First-principles data

Within r2SCAN+rVV10, CO(ads) on clean Al(111) (molecular adsorbate, areal density 0.91 nm⁻²) (remark: this method missed its lab check) is found to have an energy of adsorption, negative when adsorption is favorable of -0.54 eV.

aniline adsorbed on hydroxylated wurtzite ZnO(10-10), with 3.0 terminal OH, 3.0 bridging OH and 3.0 H2O per nm² (coverage 0.75 per nm², intact) was studied in HSE06-D3//r2SCAN+rVV10 (remark: not checked against measurements), where its energy of adsorption, negative when adsorption is favorable equals -0.90 eV.

dimethylaluminium chloride adsorbed on adsorbate-free AlN(10$\bar{1}$0) (molecular adsorbate, areal density 1.08 nm⁻²) was studied in rev-vdW-DF2//r2SCAN+rVV10 (remark: not checked against measurements; counts from the monomer, though the vapour can be largely dimers; at best metastable, as a reacted form is lower in r2SCAN+rVV10), where its energy of adsorption, negative when adsorption is favorable equals -3.13 eV.

Within r2SCAN+rVV10, SiH(NMe2)3 adsorbed on dried amorphous SiO2, with strained, exposed Si and 1.4 free OH per nm² (molecular adsorbate, areal density 0.69 nm⁻²) (remark: this method missed its lab check; one small patch, and a learned potential made the glass; the surface is metastable, as it has a lower form; at best metastable, as a reacted form is lower in r2SCAN+rVV10) is found to have an energy of adsorption, negative when adsorption is favorable of -1.73 eV.

H2O adsorbed on bare monoclinic HfO2(001) (coverage 0.95 per nm², intact) was studied in HSE06-D3//r2SCAN+rVV10 (remark: the surface is metastable, as it has a lower form; at best metastable, as a reacted form is lower in r2SCAN+rVV10), where its energy of adsorption, negative when adsorption is favorable equals -1.51 eV.

Within RPA@PBEsol//r2SCAN+rVV10, AlCl3 adsorbed on fluorinated bixbyite Y2O3(111), with 3.1 bridging F per nm² (coverage 0.52 per nm², intact) (remark: not checked against measurements; counts from the monomer, though the vapour can be largely dimers) is found to have an energy of adsorption, negative when adsorption is favorable of -3.36 eV.

Within RPBE-D3//r2SCAN+rVV10, GaMe3 adsorbed on hydroxylated anatase TiO2(001), with 4.7 terminal OH per nm² (molecular adsorbate, areal density 0.78 nm⁻²) (remark: not checked against measurements; the real surface's reconstruction is left out) is found to have an energy of adsorption, negative when adsorption is favorable of -0.77 eV.

Within optB88-vdW//rev-vdW-DF2, SiBr3I adsorbed on Mo/Si-terminated tetragonal MoSi2(110) (remark: the same calculation in rev-vdW-DF2 missed its lab check) is found to have an E$_{ad}$ (negative = bound) of -2.78 eV and a formation energy relative to HBr(g), SiH$_4$(g), HI(g) and H$_2$(g) of -5.78 eV.